formula; space group; system; functional; remark; result
N1 Ti1; Fm-3m; type A step edge (close-packed, square-microfaceted) on the titanium-terminated (111) face, unreconstructed, one layer high, from the vicinal (113) surface with terraces 4.3 Å wide, lowest-energy edge termination in PBEsol at midway chemical potentials, whose least coordinated atom is N with 3 neighbours, with 1.3 more N atoms per period than the crystal and its terraces would have; LDA on rescaled PBEsol geometries; "the same calculation in r2SCAN+rVV10 missed its lab check; the unreconstructed terrace may be unstable against steps"; "E_step per period (μ halfway between the pure-element limits) -707 meV; ledge energy per unit length at the centre of the chemical potential window set by the pure elements -239.1 meV/Å; step formation energy per period in the Ti-rich limit (μ_Ti of pure Ti) 2197 meV; step formation energy per period in the N-rich limit (μ_N of pure N) -3611 meV"
Pt; Fm-3m; open step along [11-2] on the (111) surface, unreconstructed, one layer high, from the vicinal (132) surface with terraces 5.5 Å wide; RPBE on rescaled PBEsol geometries; the same calculation in r2SCAN+rVV10 missed its lab check; "formation energy per step-edge period 656 meV; ledge energy per unit length 134.2 meV/Å"
Co; Fm-3m; ledge along [010] on the (100)-oriented surface, unreconstructed, one layer high, from the vicinal (401) surface with terraces 6.9 Å wide; r2SCAN+rVV10 on rescaled PBEsol geometries; this method missed its lab check; "formation energy per step-edge period 632 meV; ledge energy per unit length 180.4 meV/Å"